TaFeGe (space group P6̄2m, No. 189) by SevenNet-0 (machine-learned potential) (remark: without LO-TO splitting) → highest-frequency Γ mode without LO–TO splitting 264 1/cm
LaCuZnGa₂ (space group I4̄m2, No. 119) by r2SCAN meta-GGA → a-axis lattice constant 4.287 Å, c lattice constant 10.30 Å
ScPtZn (space group P-62m) by HSE06 hybrid DFT → elastic tensor component C33 125.8 GPa, elastic tensor component C44 30.91 GPa, isotropic Poisson ratio (VRH) 0.410, longitudinal acoustic velocity (polycrystalline average) 3.991 km/s, isotropic aggregate VS 1.558 km/s, ΘD (elastic) 202.5 K
Ba₄Nb₂O₉ (space group P6₃/m, No. 176), cesium-for-barium substitution (site 3 of 3), 1 out of 8 by Hartree-Fock → total magnetization of the cell 1 Bohr magnetons, highest spin moment of any atom 0.439 Bohr magnetons
SrAu₂SnSe₂S₂ (space group C2, No. 5) by PET-MAD-S 1.6 (machine-learned potential) (remark: doubtful: it relaxed to a cell whose proportions differ from the given one's by over 8%) → formation energy -0.80 eV/atom
BaAg₂Al₂ (100) (space group P4/nmm, No. 129), d_slab = 4.6 Å by r2SCAN+SOC → computed bandgap energy 0.00 eV
Zr₅FePt₂ (010) (space group Pbam, No. 55), d_slab = 10.3 Å by HSE06 hybrid DFT → DOS within ~0.2 eV of EF 0.592 states/eV per atom
TiNb6Ga (space group Amm2), Ta substituting for Ti, 1 in 4 by r2SCAN+SOC → DOS within ~0.4 eV of EF 0.983 states/eV per atom
Y₃Al₄Ge₂ (space group P31m, No. 157), neutral aluminum on the germanium site, 27 atoms per supercell, pure elements as reference by r2SCAN meta-GGA → E_f 0.80 eV
Mg₂YPd₄Al (112̄0) (space group R3̄m, No. 166), d_slab = 4.5 Å by HSE06 hybrid DFT → DOS within ~0.2 eV of EF 0.390 states/eV per atom
Sc7Te (space group Cmcm), S substituting for Te, 1 in 4 by r2SCAN meta-GGA → a-axis lattice constant 3.613 Å, unit cell dimension b 11.52 Å, c lattice constant 18.39 Å, average distance from the dopant site to its 11 nearest neighbors 3.038 Å, change in cell volume per atom -1.869 %
La₂PdGe₂ (space group C2/m, No. 12), platinum-for-palladium substitution, 1 out of 6 by r2SCAN meta-GGA → energy of substitution -0.52 eV
Ag₆AsPO₆ (space group R3, No. 146) by r2SCAN+D4 → formation energy -0.85 eV/atom
Fe₄Ir₃Ni (space group C2/m, No. 12) by HSE12s (remark: not the ground state) → DOS within ~0.4 eV of EF 0.403 states/eV per atom, spin polarization P close to the Fermi level -31.68 %, highest spin moment of any atom 3.590 Bohr magnetons
Pb₂Sn₂S₃Te (space group P1̄, No. 2) by DFT-LDA (remark: doubtful: it includes the strain energy of another functional's geometry) → formation energy -0.43 eV/atom
Ru₂Rh₃CoAl₆ (space group I4/mmm, No. 139), neutral rhodium-site vacancy (8-fold site), 24-atom host supercell by rev-vdW-DF2 → DOS within ~0.4 eV of EF 0.337 states/eV per atom
PbSn4Se5 (space group C2/m) by r2SCAN meta-GGA → formation energy -0.46 eV/atom
tribarium tungstate (010) (space group C2/m, No. 12), d_slab = 9.1 Å by HSE06 hybrid DFT → E_vac − E_CBM 2.45 eV
Ba4Pb2Bi5 (space group P2/m) by r2SCAN+rVV10+SOC (remark: doubtful: it includes the strain energy of another functional's geometry) → formation energy -0.82 eV/atom
Ta2Nb7 (space group C2/m), (010) surface, 4.6 Å film by HSE06 hybrid DFT → work function Φ 4.51 eV
HfZrSeTe₃ (space group Cm, No. 8), 2D slab, 1 monolayer by rVV10 → work function Φ 4.89 eV
Y2ScRh3 (space group Cmmm), (100) surface, 9.4 Å film by vdW-DF3-opt1 (remark: doubtful) → DOS within ~0.2 eV of EF 0.646 states/eV per atom
In3SeF7 (space group P3m1), sheet, 1 layer by HISS (remark: doubtful) → E_vac − E_CBM 3.82 eV
Cd₄HgZn₃Se₈ (space group Cm, No. 8), neutral cadmium-site vacancy (site 4 of 4), 32 atoms per supercell, pure elements as reference by MACE-MPA-0 (machine-learned potential) → E_f 2.19 eV
Mg₃Pd₂Au₄Zn₃ (space group Imm2, No. 44) by r2SCAN meta-GGA → bulk elastic modulus 117 GPa
BaMgO₂ (100) (space group P4/nmm, No. 129), d_slab = 7.8 Å by MACE-MPA-0 (machine-learned potential) → γ_surf 0.81 J/m²
Sr₂Pd₂Ga (space group C2/c, No. 15) by rMS-RPBEl → DOS within ~0.2 eV of EF 0.336 states/eV per atom
Hf5In2 (space group C2/m) by r2SCAN meta-GGA (remark: without LO-TO splitting) → highest-frequency Γ mode without LO–TO splitting 162 1/cm
CrFe₂Pd₈ (001) (space group C2/m, No. 12), d_slab = 11.6 Å by HISS (remark: not the ground state) → magnetic moment per atom 1.13 μB per atom
L12 Pt3Ag (space group Pm-3m), Al substituting for Pt, 1 in 24 by r2SCAN meta-GGA → a-axis lattice constant 3.968 Å, average distance from the dopant site to its 12 nearest neighbors 2.768 Å, change in cell volume per atom -0.254 %
zinc telluride (space group R3̄m, No. 166), 2D slab, thickness of 3 layers by mTASK → hole conductivity effective mass (directional harmonic mean) 0.290 m_e
Pt₂Ag (0001) (space group P3̄m1, No. 164), d_slab = 14.0 Å by r2SCAN meta-GGA → γ_surf 1.15 J/m²